Simulation summary

* adsorbate-free W (110) facet, surface W atom (bonded to H and 10 W; level with the adsorbate-free surface's top heavy atom; one of 2 alike) beside reacted Hf(NMe2)4 (split into C8H23HfN4 (on W) and H (on W)), adsorption density 0.88 nm⁻²: RPBE ΔSCF on r2SCAN+rVV10 geometries (remark: its lab check passed, but had no case like this; other products may be lower) W 4f7/2 binding energy (referenced to the Fermi level, calibrated to one measured line) 31.17 eV, W 4f7/2 chemical shift referenced to the substrate's own W 4f7/2 line -0.22 eV